Calculated properties

Gd2(C2O4)(HPO3)2·4H2O in P-1, no. 2 by r2SCAN meta-GGA -> electrons per atom (filled shells, C 2p) 1.8, band centre from the valence band top (filled shells, C 2p) -6.09 eV, electrons per atom (filled shells, P 3p) 1.4, band centre from the valence band top (filled shells, P 3p) -4.99 eV, electrons per atom (filled shells, O 2p) 4.9, band centre from the valence band top (filled shells, O 2p) -2.78 eV
C10H8Cl4N2Zn in P-1 by r2SCAN+rVV10 -> electrons per atom (filled shells, C 2p) 2.8, band centre from the valence band top (filled shells, C 2p) -4.80 eV, electrons per atom (filled shells, Cl 3p) 5.4, band centre from the valence band top (filled shells, Cl 3p) -1.57 eV